DFT results

DFT-LDA predicts that Hf<sub>0.5</sub>Zr<sub>0.5</sub>O<sub>2</sub>:Sr (Pca2₁, 6.25% cation-site substitution, 3.12% of O sites vacant for charge balance) ((111) film at +2% biaxial strain, one quasi-random Hf15Zr15Sr2O62 cell, single domain, axis 1 the long one and 3 along the polarization as counted from fluorite) (remark: not checked against measurements) has an elastic tensor component C<sub>11</sub> of 289 GPa, an elastic tensor component C<sub>22</sub> of 350 GPa, an elastic tensor component C<sub>33</sub> of 360 GPa, an elastic tensor component C<sub>23</sub> of 117 GPa, an elastic tensor component C<sub>13</sub> of 108 GPa and an elastic tensor component C<sub>12</sub> of 129 GPa.
CCSD(T)//ωB97X-D3(BJ) gives the gas-phase ion-pair formation e⁻ + ZnEt(SMe) → ZnEt⁺ + SMe⁻ + e⁻ (remark: not checked against measurements) a thermochemical threshold at 0 K of 8.58 eV.
rev-vdW-DF2//r²SCAN+rVV10 predicts that tetrakis(dimethylamido)hafnium adsorbed on a full inhibitor layer of thiophene (bound by thiophene → C4H3S* + ½ H2; 4.7 per nm²) on bare Cu(111) (1.48 nm² cell) (remark: not checked against measurements) has an adsorption energy for molecular (undissociated) adsorption, negative if favourable of -0.47 eV.
DFT-LDA gives Hf<sub>0.5</sub>Zr<sub>0.5</sub>O<sub>2</sub>:Be (Pca2₁, 6.25% cation-site substitution, 3.12% of O sites vacant for charge balance) (stress-free, one quasi-random Hf15Zr15Be2O62 cell, uniform polarization reversal with oxygen crossing the cation planes, through Pbcm) (remark: not checked against measurements) a ferroelectric switching energy barrier of 181.9 meV per formula unit, an energy difference between the reversed and initial states at fixed dopant positions of 51.3 meV per formula unit and a P<sub>s</sub> along c (ΔP/2) of 68.7 μC cm⁻².
a collision-limit estimate on ωB97M(2)//PBE0-D3(BJ) gives the gas-phase reaction In(thd)3 → In(thd)2 + thd (thd: 2,2,6,6-tetramethyl-3,5-heptanedionato) (remark: not checked against measurements) a log10 of the upper-bound first-order rate constant (s⁻¹) in the high-pressure limit at 200 °C of -20.9, a log10 of the upper-bound first-order rate constant (s⁻¹) in the high-pressure limit at 300 °C of -13.1 and a log10 of the upper-bound first-order rate constant (s⁻¹) in the high-pressure limit at 400 °C of -7.7.
rev-vdW-DF2//r²SCAN+rVV10 predicts that acetone adsorbed on α-cristobalite SiO2(101) with 2.4 OSiMe3 and 2.4 OH per nm² (coverage 0.61 per nm², intact) (remark: not checked against measurements; distant slab atoms move, so it may depend on the cell's size; one of several forms of this termination; at best metastable, as a reacted form is lower in r2SCAN+rVV10) has an E<sub>ad</sub> (negative values indicate attraction to the surface) of -0.60 eV.
r2SCAN meta-GGA gives HfO<sub>2</sub>:Ba (Pca2₁, 3.12% cation-site substitution, 1.56% of O sites vacant for charge balance) ((111) film at +2% biaxial strain, one quasi-random Hf31BaO63 cell, uniform polarization reversal through the tetragonal structure) (remark: not checked against measurements; the tetragonal structure is no minimum here, so the path may pass by others) a ferroelectric switching energy barrier of 55.3 meV per formula unit, an energy difference between the reversed and initial states at fixed dopant positions of 33.8 meV per formula unit and a P<sub>s</sub> along c (ΔP/2) of 40.4 μC cm⁻².
PBE0-D3(BJ)/SMD//B3LYP-D4 gives the aqueous cleavage of the Si-O bond of Si(OSi(OH)3)2F-OSi(OH)3 (a cluster model of SiO2) by acid hydrolysis with H3O⁺ (3 further explicit waters, etchant at 1 mol/L, associative path) (remark: this method missed its lab check; probably too high, as the hydronium must stay beside the bond) a ΔG of the reactant complex vs. separated reactants (25 °C) of 17.5 kJ mol⁻¹, a G(TS1) − G(separated reactants) for Si–O formation at 25 °C of 79.6 kJ mol⁻¹, a Gibbs free energy of the first intermediate (adduct) relative to the separated reactants at 25 °C of 76.6 kJ mol⁻¹, a ΔG(IM2) relative to isolated reactants (adduct, T = 25 °C) of 91.6 kJ mol⁻¹ and a Gibbs free energy change from the separated reactants to the product complex at 25 °C of 44.7 kJ mol⁻¹.
r²SCAN+rVV10 predicts that SiH2(NHtBu)2 adsorbed on Si(100)-(2×1), with one H on each dimer atom (coverage 0.42 per nm², intact) (remark: not checked against measurements) has an E<sub>ad</sub> (negative values indicate attraction to the surface) of -0.50 eV.
BEEF-vdW on rescaled rev-vdW-DF2 geometries predicts that substitutional C at a lattice site 0.7 Å below the stepped Mo(321) surface (C relaxes off the site) (remark: the same calculation in rev-vdW-DF2 missed its lab check on pure metals; metastable, as a structure with a displaced host atom lies lower) has a ΔE<sub>f</sub>(C_Mo) vs. CH<sub>4</sub>(g) − 2 H<sub>2</sub>(g) and solid Mo of 2.22 eV and a segregation energy E<sub>seg</sub> with respect to the same type of site at a depth of 4.0 Å (negative if this site is favoured) of -1.67 eV.
ωB97X-D3(BJ) predicts that gaseous RhI4 (name: rhodium tetraiodide) has a ZPVE of 0.074 eV, a lowest harmonic vibrational frequency of 30 cm-1 and a highest harmonic frequency of 284 cm-1.
PBE0-D3(BJ)//ωB97X-D3(BJ) gives the SbO(OH) + O channel of gas-phase SbO<sub>2</sub>(OH) dissociation (remark: not checked against measurements) a dissociation energy at 0 K of 2.12 eV.
scalar-relativistic LDA predicts that a neutral Ge atom interacting with a neutral Pt atom in vacuum (lowest electronic state found, classical scattering by the repulsive part of the potential, by centre-of-mass energy) (remark: not checked against measurements) has a MTCS at 100 eV of 4.58 Å², a MTCS at 300 eV of 3.04 Å², a MTCS at 1000 eV of 1.73 Å² and a MTCS at 3000 eV of 0.967 Å².
rev-vdW-DF2 predicts that an AbA BcB CaC BcB stacked MoS<sub>2</sub> multilayer (layer number N = 4) (sites lettered from the bottom, anions in capitals) (remark: not checked against measurements) has an a (fixed at the monolayer value) of 3.163 Å, an interlayer E<sub>bind</sub> (per interface) of 22.66 meV/Å^2, an electrostatic potential step Δφ across the slab (vacuum above minus below) of -63.1 mV and a 2D polarization P<sub>z</sub> (+z upward, normal to the layers) of -0.559 pC/m.
HISS + transition-state theory with r²SCAN prefactors predicts that an O vacancy in amorphous Ga-Zn oxide (Ga:Zn = 5:1) (174-atom sample no. 7) (remark: a learned potential made the glass; not checked against measurements; the highest saddle's energy is only estimated) has a log₁₀(D / cm² s⁻¹) in charge state +2 at 100 °C of -20.6, a log₁₀(D / cm² s⁻¹) in charge state +2 at 200 °C of -16.7, a log₁₀(D / cm² s⁻¹) in charge state +2 at 300 °C of -14.2 and a log₁₀(D / cm² s⁻¹) in charge state +2 at 400 °C of -12.5.
B2GP-PLYP-D3(BJ)//ωB97X-D3(BJ) predicts that the gas-phase dissociative electron attachment e⁻ + Te(NMe2)2 → Te(NMe2)⁻ + NMe2 (remark: not checked against measurements) has a thermochemical threshold at 0 K of 0.20 eV.
ωB97M-V//ωB97X-D3(BJ) gives gaseous aniline a first vertical ionization energy of 7.92 eV and an adiabatic IE of 7.58 eV.
B2GP-PLYP-D3(BJ)//ωB97X-D3(BJ) predicts that the process GaH(OH<sub>2</sub>)(g) + e⁻ → Ga(OH<sub>2</sub>)(g) + H⁺(g) + 2e⁻ (remark: not checked against measurements) has a thermochemical threshold at 0 K of 16.36 eV.
harmonic transition-state theory on RPBE//rev-vdW-DF2 predicts that the reaction AlH(CH3)F* → Al(CH3)F* + H* on Al-terminated RuAl(100) has a log10(k<sub>f</sub>/s⁻¹) at 200 °C of 4.1, a log10(k<sub>f</sub>/s⁻¹) at 300 °C of 5.8, a log10(k<sub>f</sub>/s⁻¹) at 400 °C of 7.0, a log10 of the reverse rate constant in s⁻¹ at 300 °C, per site at unit coverages of 11.3 and a log10 of the probability of reaction per surface impingement from the gas at 300 °C of 0.0.
ωB97X-D3(BJ) gives gaseous SiCp (name: (cyclopentadienyl)silicon) a ZPVE of 2.273 eV.
B2GP-PLYP-D3(BJ)//ωB97X-D3(BJ) predicts that the gas-phase dissociation Ge(NMe2)3 → Ge(NMe2)2 + NMe2 (remark: not checked against measurements) has a dissociation energy at 0 K of 1.08 eV.
rev-vdW-DF2 with spin-orbit coupling predicts that antiparallel bilayer PtSe<sub>2</sub> with AbC AcB stacking (at +4% biaxial strain, sites lettered from the bottom, anions in capitals) (remark: not checked against measurements) has a site-averaged interlayer electrostatic potential difference φ<sub>upper</sub> − φ<sub>lower</sub> of 68.4 mV.
r²SCAN+rVV10 predicts that a free-standing (001) slab of monoclinic (P21/c) HfO<sub>2</sub> with 6 cation layers (at -3% biaxial strain, bare) (remark: not checked against measurements; the k-mesh can miss a band edge) has an ionization energy averaged over both surfaces of 7.73 eV, an electron affinity referenced to the mean vacuum level of the two surfaces of 3.38 eV and a calculated band gap (counting any surface states) of 4.35 eV.
HSE06 on r²SCAN geometries gives an O atom (bonded to 1 In, 1 Ga and 1 Zn; 3.55 Å from the defect) at interstitial H (charge -1; as a hydroxyl; nearest metals Ga at 2.5 Å, In at 2.6 Å, Zn at 2.8 Å, In at 3.0 Å and In at 3.1 Å) in low-density non-crystalline InGaZnO<sub>4</sub> (mass density 5.24 g/cm³) (remark: such values missed their lab check; a learned potential made the glass; metals trap two of the electrons, and in HSE06 such forms are almost never as stable as charge +1) an oxygen-17 quadrupolar coupling C_Q of 6.18 MHz.
r²SCAN-D4//ωB97X-D3(BJ) gives the gas-phase ion-pair formation e⁻ + Si3Cl8 → SiCl3SiClSiCl3⁺ (rearranged) + Cl⁻ + e⁻ (parent molecule: octachlorotrisilane) (remark: not checked against measurements) a thermochemical threshold at 0 K of 8.34 eV.
r²SCAN+rVV10//rev-vdW-DF2 gives hydrogen transfer from adsorbed Ta(NH)Cl<sub>2</sub> to the N-terminated ε-TaN(10-11) surface to form adsorbed TaNCl<sub>2</sub> (remark: this method puts whole depositions too far uphill) a reaction energy at infinite separation of the adsorbed species of -0.76 eV.
rev-vdW-DF2//r²SCAN+rVV10 predicts that the removal of one surface atom as InBr3(g) on initially bare InP(110), after adsorbing 8.2 HBr per nm² (1.47 nm² cell) (remark: not checked against measurements; a rebuilt layer, which a real surface needn't reach; an upper bound) has an E<sub>rem</sub>, lowest value among the sites found, any ligands sourced from the surface of 2.59 eV.
ωB97M-V/SMD//B3LYP-D4 with no outer waters predicts that the [Zn(C<sub>3</sub>H<sub>4</sub>N<sub>2</sub>)<sub>2</sub>(H<sub>2</sub>O)<sub>4</sub>]2+ cation in aqueous media (octahedral, singlet, ligand bound by 2 ring N, protonated at ring N ×2; ligand, in any protonation state: imidazole) has an intrinsic atomic orbital (IAO) charge of the Zn atom of 1.55 e, a mean intrinsic atomic orbital charge per imidazole ligand of 0.11 e, a mean IAO fragment charge per aquo ligand of 0.06 e and a charge of the most positive hydrogen atom in the intrinsic atomic orbital basis of 0.430 e.
transition-state theory on r²SCAN+rVV10 predicts that the reaction Al-O + NH3 → Al-NH2 + H-O of one molecule with one Al-O bond in amorphous Al2O3 (at one 1.82 Å bond picked as typical, with the attacked Al bonded to 5 O, and the leaving O to 3 Al at angles of 118° and 132° to the bond) (remark: not checked against measurements; a learned potential made the glass; other bonds change too; may be several orders of magnitude too high; the search is unsure in glasses with a metal; includes the molecule's move from another atom, where it may react more easily; the attacked bond doesn't fully break; no tunnelling or back reaction) has a decadic logarithm of the rate coefficient in s⁻¹ for a molecule in the site neighbouring the bond at 25 °C of 2.3.
a collision-limit estimate on ωB97M(2)//PBE0-D3(BJ) predicts that the gas-phase reaction HfCl3 → HfCl2 + Cl (remark: not checked against measurements) has a log10 of the upper-bound first-order rate constant (s⁻¹) in the high-pressure limit at 200 °C of -38.7, a log10 of the upper-bound first-order rate constant (s⁻¹) in the high-pressure limit at 300 °C of -29.1 and a log10 of the upper-bound first-order rate constant (s⁻¹) in the high-pressure limit at 400 °C of -22.3.
scalar-relativistic ωB97M-V predicts that a neutral Sc atom interacting with a neutral Kr atom in vacuum (lowest electronic state found, relative to the separate atoms) (remark: not checked against measurements) has an interaction energy at a separation of 3.25 Å of 0.137 eV and an interaction energy at a separation of 3.5 Å of 0.066 eV.
HSE06 on r²SCAN+rVV10 geometries predicts that the (10-10)-plane 180° domain wall of wz-GaP (the zigzag inversion boundary IDB*) (remark: not checked against measurements; small changes of the gap are unreliable) has a calculated band gap (of a single domain, on the supercell's k-mesh) of 2.13 eV, a calculated band gap (with the walls, on the supercell's k-mesh) of 2.14 eV, a ΔE<sub>v</sub> (relative to single domain) of -0.02 eV and a CBM shift with respect to the single domain of -0.02 eV.